DFT results

crystal, case, method, remark, result
Mn-doped stepped Mo(321) (one dopant atom on the Mo site 4.0 Å below the surface), -, RPBE on rescaled rev-vdW-DF2 geometries, "the same calculation in rev-vdW-DF2 missed its lab check on pure metals; its moment differs between functionals, so its structure may too", formation energy of substitutional Mn with respect to an isolated Mn atom and elemental solid Mo -2.79 eV
substitutional Ti on one Si site 2.5 Å below the Si-terminated (112) surface of tetragonal MoSi2, -, BEEF-vdW on rescaled rev-vdW-DF2 geometries, the same calculation in rev-vdW-DF2 missed its lab check on pure metals, reaction energy ΔE for host + Ti(s) → Ti-substituted host + Si(s) 0.24 eV; ΔE_seg (this site minus the equivalent site at 4.4 Å depth) -0.39 eV
S in place of one Ti atom 4.7 Å below the Si-terminated C54-TiSi2(111) surface, "axes a < b < c, S relaxes off the site", rev-vdW-DF2, this method missed its lab check on pure metals; the clean surface is partly reconstructed, "incorporation energy of S in place of Ti (vs. gaseous H2S less H2 for S, crystalline Ti for the removed atom) 3.63 eV"
stepped Rh(211) slab with one Ru-for-Rh substitution in its topmost atomic plane, -, r²SCAN+rVV10 on rescaled rev-vdW-DF2 geometries, the same calculation in rev-vdW-DF2 missed its lab check on pure metals; the slab may have a lower magnetic state, reaction energy ΔE for host + Ru(s) → Ru-substituted host + Rh(s) 0.54 eV; ΔE_seg (this site minus the equivalent site at 4.5 Å depth) 0.48 eV
Zn substituting for one Ru atom at a depth of 4.2 Å in Ru(0001), -, rev-vdW-DF2, this method missed its lab check on pure metals, reaction energy ΔE for host + Zn(s) → Zn-substituted host + Ru(s) 0.48 eV
one W atom filling a single Si vacancy in the uppermost plane of the Ni/Si-terminated NiSi (111) facet, axis convention b < a < c, RPBE on rescaled rev-vdW-DF2 geometries, "the same calculation in rev-vdW-DF2 missed its lab check on pure metals; a whole plane shifted sideways, so it may depend on the slab's size", reaction energy ΔE for host + W(s) → W-substituted host + Si(s) 2.67 eV; ΔE_seg (this site minus the equivalent site at 4.9 Å depth) -0.19 eV
substitutional Ga atom in the top layer of Ir(100), -, r²SCAN+rVV10 on rescaled rev-vdW-DF2 geometries, "the same calculation in rev-vdW-DF2 missed its lab check on pure metals; the real surface reconstructs, unlike this one", formation energy of substitutional Ga at the Ir site relative to GaH3(g) − 3/2 H2(g) and Ir(s) -3.02 eV; ΔE_seg (this site minus the equivalent site at 3.8 Å depth) -1.09 eV
one F atom filling a single Co vacancy 3.8 Å beneath the Si-terminated (111) facet of CoSi2, structural relaxation displaces fluorine from the site, RPBE on rescaled rev-vdW-DF2 geometries, the same calculation in rev-vdW-DF2 missed its lab check on pure metals; the thin clean slab is slightly more stable with its upper planes slid, "formation energy of substitutional F on the Co site, with μ_F from gas-phase HF − ½ H2 and μ_Co from ferromagnetic bulk Co 2.97 eV"